DFT results

Q: What does vdW-DF-cx give for GeReS2Se (P2_1/c, monoclinic)?
A: The formation energy is -0.39 eV/atom.